Simulation summary

We ran r²SCAN+rVV10//rev-vdW-DF2 on SiI<sub>3</sub>OH adsorbed on the Si-terminated Mo<sub>3</sub>Si(110) surface (remark: the same calculation in rev-vdW-DF2 missed its lab check) and found that its chemisorption or physisorption energy (negative if bound) is -2.28 eV and its E<sub>form</sub> using H<sub>2</sub>O, SiH<sub>4</sub>, HI and H<sub>2</sub> gases as references is -5.23 eV.
We ran ωB97X-D3(BJ) on gaseous SnH2(thf)⁻ (doublet, in loosely held pieces, anion of: dihydrido(tetrahydrofuran)tin) and found that its closest Sn-H distance is 1.799 angstrom and its R_Sn–O is 5.417 angstrom.
We ran PBEsol on r²SCAN geometries on Ru migration by the vacancy mechanism in NbN (P-6m2) (on N's site, paired with a vacancy of N) (remark: the same calculation in r2SCAN missed its lab check; may not be converged with the cell's size; a lower path may be missing) and found that its E<sub>a</sub> for diffusion at constant c<sub>v</sub> is 1.35 eV.
We ran rev-vdW-DF2 on atomic N adsorbate/Mo(110) system (remark: this method missed its lab check) and found that its formation energy referenced to gas-phase NH<sub>3</sub> and H<sub>2</sub> is -0.95 eV.
We ran HSE06 on r²SCAN+rVV10 geometries on gadolinium-doped tetragonal ZrO<sub>2</sub> (space group P42/nmc) with Gd on 6.25% of its cation sites and compensating vacancies on 1.56% of its O sites (in-plane cell vectors of the polar phase's (001) plane scaled by -1% biaxial strain, own orientation of lowest energy, one special quasi-random Zr<sub>30</sub>Gd<sub>2</sub>O<sub>63</sub> cell) (remark: the same calculation in r2SCAN+rVV10 missed its lab check) and found that its ΔE relative to the polar Pca2_1 film is 4.9 meV per formula unit.
When SiBr<sub>2</sub>I(ads) → SiBrI(ads) + Br(ads) on Si-terminated C54-phase TiSi<sub>2</sub>(111) is calculated with r²SCAN+rVV10//rev-vdW-DF2 (remark: the same calculation in rev-vdW-DF2 missed its lab check), the energy barrier for the surface reaction from the adsorbed initial state is 0.18 eV.
When Gd on Zr's site in HfZrO4 (Cmmm) is calculated with DD-RSH-CAM (remark: a lower state may be missing; a further charge may be stable; this method missed its lab check), the lowest thermodynamically stable charge state is -1 e.
We ran B2GP-PLYP-D3(BJ)//ωB97X-D3(BJ) on bond scission in a free Pb(OH)<sub>2</sub> molecule to form Pb(OH) and OH (remark: not checked against measurements) and found that its BDE at 0 K is 3.40 eV.
We ran LDA on r²SCAN+rVV10 geometries on Al in place of Hf at the 180° domain wall on (100) in polar orthorhombic (Pca21) HfO2 (with the tetragonal pattern kept and the polar layers in register, charge -1, defect at (0.5, 0, 0.5) of the non-polar parent's cell, one defect per 51 Å² of wall) (remark: not checked against measurements; the wall slides freely from some places; the fixed cell favours places midway through a step; the wall is held partway through a step, so it depends on the defects' spacing; uncorrected for its images' field, which can attract the wall) and found that its E<sub>b</sub> to the domain wall (positive if attractive) is 0.488 eV.
When Ge–Cl bond cleavage in Ge(OH)<sub>3</sub>-Cl by F⁻ in aqueous solution (3 additional explicit water molecules, 1 M etchant, associative mechanism) is calculated with LC-ωPBE-D3(BJ)/SMD//B3LYP-D4 (remark: this method missed its lab check; the change with temperature is unreliable), the log10 of the reaction rate per bond in 1/s from the Eyring equation at 80 °C with 1 M etchant is 6.6.
We ran HSE06 on r²SCAN+rVV10 geometries on wurtzite Al<sub>0.75</sub>Sc<sub>0.25</sub>N alloyed with Ga at 16.7% of the cation sites ((0001) layer, 0% biaxial strain, one quasi-random Al<sub>28</sub>Sc<sub>12</sub>Ga<sub>8</sub>N<sub>48</sub> structure, lowest polarization-inversion path found with no constraint on the path, 48 formula units) and found that its calculated bandgap (at the transition state) is 4.2 eV.
When the homogeneous gas reaction RuOF<sub>4</sub> + CH<sub>3</sub>OH → Ru(CH<sub>3</sub>O)(OH)F<sub>4</sub> (addition route) is calculated with PW6B95-D3(BJ)//ωB97X-D3(BJ) (remark: not checked against measurements; spin-contaminated), the heat of reaction ΔH at 298 K is -24.5 kJ/mol.
When NiSi (Pnma) (MnP-type structure, axes b < a < c, in compression along [010], other stresses relaxed) is calculated with r²SCAN, the d(Ni–Ni) of the most stretched bond at a compressive strain of 5% is 2.710 angstrom and the d(Ni–Ni) of the most stretched bond at a compressive strain of 6% is 2.726 angstrom.
We ran r²SCAN+rVV10 on tetrakis(dimethylamido)hafnium adsorbed on a full inhibitor layer of acetic acid (bound by AcOH + OH* → C2H3O2* + H2O; 3.8 per nm²) on disordered RuO<sub>2</sub> layer on Ru(0001), with 3.8 OH per nm² (a model of ruthenium's native oxide) (1.57 nm² supercell) (remark: not checked against measurements; one patch of a glass that a learned potential made) and found that its molecular adsorption energy, E(surface + molecule) − E(surface) − E(molecule) is -1.44 eV.
When the gas-phase dissociative ionization e⁻ + HfCl(NMe2)3 → Hf(NMe2)3 + Cl⁺ + 2 e⁻ is calculated with PBE0-D3(BJ)//ωB97X-D3(BJ) (remark: not checked against measurements), the thermochemical threshold E<sub>th</sub>(0 K) is 18.57 eV.
We ran transition-state theory on rev-vdW-DF2//r²SCAN+rVV10 (no better than guessing on published processes) on the initial uptake of triethylaluminium after the inhibitor aniline (100 Pa; a layer with a one-molecule gap in each cell wherever it stays) on Mo(110) (clean) vs. a-SiO<sub>2</sub> (4.1 OH nm⁻²) (precursor pressure at the surface 10 Pa) (remark: this method missed its lab check on sticking probabilities; first steps on ideal surfaces, not a film's selectivity; one patch of a glass that a learned potential made; the limits are for a further step that takes 1 s or no time; the slab has a lower form; this approach missed its lab check on selectivity; uptake on Mo(110) may be too high) and found that its minimum log10 ratio of the uptake rate on Mo(110) to that on SiO<sub>2</sub> at 250 °C is -1.9, its minimum log10 ratio of the uptake rate on Mo(110) to that on SiO<sub>2</sub> at 350 °C is -4.6, its upper bound for the uptake rate on Mo(110) relative to that on SiO<sub>2</sub>, as log10, at 250 °C is 0.0 and its upper bound for the uptake rate on Mo(110) relative to that on SiO<sub>2</sub>, as log10, at 350 °C is 0.1.